Simulation summary

A Zn atom (bonded to 4 O; 2.28 Å from the defect) at interstitial H (charge -1; as a hydroxyl; nearest metals Zn at 2.3 Å, Zn at 2.4 Å, Zn at 2.4 Å, Zn at 2.5 Å and In at 2.8 Å) in amorphous indium-zinc oxide (1:5 In:Zn) was studied in HSE06 on r²SCAN geometries (remark: such values missed their lab check; a learned potential made the glass; it may ionize in a larger cell; metals trap two of the electrons, and in HSE06 such forms are almost never as stable as charge +1), where its C_Q(⁶⁷Zn) equals -8.2 MHz. A Zn atom (bonded to 4 O; 3.34 Å from the defect) at an O vacancy holding one H (charge +1; as H on metal; the missing O was bonded to 2 In, 1 Ga and 1 Zn; nearest metals Ga at 2.0 Å, In at 2.3 Å, Zn at 2.3 Å, In at 2.4 Å and Zn at 3.3 Å) in InGaZnO4 in the amorphous phase was studied in r²SCAN (remark: such values missed their lab check; a learned potential made the glass), where its C_Q(⁶⁷Zn) equals -23.7 MHz and its electric field gradient asymmetry parameter equals 0.74. A Zn atom (bonded to 4 O; 3.85 Å from the defect) at an O vacancy holding two H (charge 0; as two H on metals; the missing O was bonded to 1 In, 1 Ga and 1 Zn; nearest metals Ga at 2.2 Å, Zn at 2.2 Å, In at 2.3 Å, Zn at 3.3 Å and Zn at 3.5 Å) in amorphous In-Ga-Zn oxide (In:Ga:Zn = 1:3:6) was studied in r²SCAN (remark: such values missed their lab check; a learned potential made the glass), where its C_Q(⁶⁷Zn) equals 24.0 MHz and its electric field gradient asymmetry parameter equals 0.73. A Zn atom (bonded to 5 O at 1.95 to 2.16 Å) in amorphous indium-zinc oxide (1:1 In:Zn) (defect-free, quenched sample 3) was studied in LAK on r²SCAN geometries (remark: such values missed their lab check; a learned potential made the glass), where its C_Q(⁶⁷Zn) equals 12.7 MHz. A Zn atom (bonded to 4 O at 1.92 to 2.01 Å) in amorphous oxide with a metal composition of In:Ga:Zn = 1:1:2 (defect-free, quenched sample 1) was studied in r²SCAN with semicore states (remark: such values missed their lab check; a learned potential made the glass), where its C_Q(⁶⁷Zn) equals 20.2 MHz. A Zn atom (bonded to 3 O and 1 H; to 4 O without the defect; 1.75 Å from the defect) at an O vacancy holding two H (charge +2; as one H on metal and a hydroxyl; the missing O was bonded to 1 Ga and 2 Zn; nearest metals Ga at 1.8 Å, Zn at 1.9 Å, Zn at 2.9 Å, Ga at 3.3 Å and Zn at 3.4 Å) in amorphous oxide with a metal composition of In:Ga:Zn = 1:1:4 was studied in LAK on r²SCAN geometries (remark: such values missed their lab check; a learned potential made the glass), where its C_Q(⁶⁷Zn) equals -15.9 MHz. A Zn atom (bonded to 5 O; 3.48 Å from the defect) at an O vacancy (charge 0; the missing O was bonded to 2 In and 1 Ga; nearest metals In at 1.7 Å, In at 2.3 Å, Ga at 2.4 Å, Ga at 3.1 Å and Zn at 3.5 Å) in amorphous oxide with a metal composition of In:Ga:Zn = 3:1:2 was studied in r²SCAN (remark: such values missed their lab check; a learned potential made the glass; it may ionize in a larger cell), where its C_Q(⁶⁷Zn) equals 22.7 MHz and its electric field gradient asymmetry parameter equals 0.65. A Zn atom (bonded to 4 O; 3.94 Å from the defect) at interstitial H (charge -1; as a hydroxyl; nearest metals Zn at 2.6 Å, In at 2.6 Å, In at 2.7 Å, Ga at 3.0 Å and Ga at 3.1 Å) in amorphous oxide with a metal composition of In:Ga:Zn = 1:3:2 was studied in LAK on r²SCAN geometries (remark: such values missed their lab check; a learned potential made the glass; metals trap two of the electrons, and in HSE06 such forms are almost never as stable as charge +1), where its C_Q(⁶⁷Zn) equals 24.9 MHz. A Zn atom (bonded to 3 O and 1 H; to 4 O without the defect; 1.81 Å from the defect) at an O vacancy holding two H (charge +2; as one H on metal and a hydroxyl; the missing O was bonded to 1 In and 3 Zn; nearest metals Zn at 2.0 Å, Zn at 2.3 Å, Zn at 2.4 Å, In at 2.4 Å and Zn at 3.2 Å) in amorphous indium-zinc oxide (1:3 In:Zn) was studied in LAK on r²SCAN geometries (remark: such values missed their lab check; a learned potential made the glass), where its C_Q(⁶⁷Zn) equals 29.3 MHz. A Zn atom (bonded to 4 O at 1.93 to 2.02 Å) in amorphous gallium-zinc oxide (1:1 Ga:Zn) (defect-free, quenched sample 1) was studied in r²SCAN (remark: such values missed their lab check; a learned potential made the glass), where its C_Q(⁶⁷Zn) equals 15.5 MHz and its electric field gradient asymmetry parameter equals 0.40. Within r²SCAN with semicore states, a Zn atom (bonded to 4 O at 1.90 to 2.17 Å) in amorphous In-Ga-Zn oxide (In:Ga:Zn = 2:1:3) (defect-free, quenched sample 1) (remark: such values missed their lab check; a learned potential made the glass) is found to have a C_Q(⁶⁷Zn) of 29.7 MHz. A Zn atom (bonded to 4 O at 1.96 to 2.00 Å) in amorphous Ga-Zn oxide (Ga:Zn = 1:5) (defect-free, quenched sample 1) was studied in HSE06 on r²SCAN geometries (remark: such values missed their lab check; a learned potential made the glass), where its C_Q(⁶⁷Zn) equals 15.9 MHz. A Zn atom (neighbours O at 1.90, 1.98 and 2.03 Å; H at 1.82 Å; nearest metal Zn at 3.02 Å; 1.82 Å from the defect) at an O vacancy holding one H (charge +1; as H on metal; the missing O was bonded to 2 In and 2 Zn; nearest metals Zn at 1.8 Å, Zn at 1.9 Å, In at 2.0 Å, In at 2.6 Å and In at 3.7 Å) in amorphous oxide with a metal composition of In:Ga:Zn = 4:2:3 was studied in HSE06 on r²SCAN geometries (remark: such values missed their lab check; a learned potential made the glass), where its C_Q(⁶⁷Zn) equals 24.4 MHz and its electric field gradient asymmetry parameter equals 0.55. Within HSE06 on r²SCAN geometries, a Zn atom (bonded to 4 O; 2.32 Å from the defect) at interstitial H (charge -1; as a hydroxyl; nearest metals Zn at 2.3 Å, In at 2.5 Å, Zn at 2.5 Å, In at 2.6 Å and Ga at 2.7 Å) in amorphous In-Ga-Zn oxide (In:Ga:Zn = 2:1:2) (remark: such values missed their lab check; a learned potential made the glass; it may ionize in a larger cell; metals trap two of the electrons, and in HSE06 such forms are almost never as stable as charge +1; includes a lasting rearrangement of the glass) is found to have a C_Q(⁶⁷Zn) of 22.5 MHz. A Zn atom (bonded to 4 O; 3.95 Å from the defect) at an O vacancy (charge +2; the missing O was bonded to 4 In; nearest metals In at 2.2 Å, In at 2.4 Å, In at 2.4 Å, In at 2.4 Å and Zn at 3.6 Å) in amorphous oxide with a metal composition of In:Ga:Zn = 5:1:3 was studied in r²SCAN (remark: such values missed their lab check; a learned potential made the glass), where its C_Q(⁶⁷Zn) equals -23.5 MHz and its electric field gradient asymmetry parameter equals 0.57. A Zn atom (bonded to 4 O; 2.57 Å from the defect) at an O vacancy holding one H (charge +1; as H on metal; the missing O was bonded to 2 In, 1 Ga and 1 Zn; nearest metals Ga at 1.9 Å, In at 2.4 Å, In at 2.5 Å, Zn at 2.6 Å and In at 3.4 Å) in amorphous oxide with a metal composition of In:Ga:Zn = 3:1:1 was studied in r²SCAN (remark: such values missed their lab check; a learned potential made the glass), where its C_Q(⁶⁷Zn) equals -29.1 MHz and its electric field gradient asymmetry parameter equals 0.69. Within HSE06 on r²SCAN geometries, a Zn atom (with a share of the trapped electrons; neighbours O at 1.93, 2.00 and 2.07 Å; nearest metal In at 2.54 Å; 1.54 Å from the defect) at an O vacancy (charge 0; the missing O was bonded to 1 In and 3 Zn; nearest metals In at 1.5 Å, Zn at 1.5 Å, Zn at 2.4 Å, Zn at 2.9 Å and In at 3.5 Å) in amorphous oxide with a metal composition of In:Ga:Zn = 5:1:6 (remark: such values missed their lab check; a learned potential made the glass; it may ionize in a larger cell) is found to have a C_Q(⁶⁷Zn) of 20.6 MHz and an electric field gradient asymmetry parameter of 0.24.